DFT results

glassy HfSiO4, reaction Hf-O + CH3OH → Hf-OCH3 + H-O of one molecule with one Hf-O bond, final state of the reaction at one typical site: 2.02 Å bond, attacked Hf with 6 O neighbors, leaving O with 3 Hf neighbors, angles to the bond 113° and 147° | r2SCAN+rVV10 (remark: a learned potential made the glass; other bonds change too; the attacked bond doesn't fully break) | Bader charge on Hf at the site of attack: 2.64 e | Bader charge on the leaving O atom: -1.35 e | Bader charge of the oxygen from the molecule: -1.21 e | net Bader charge on the transferring H: 0.64 e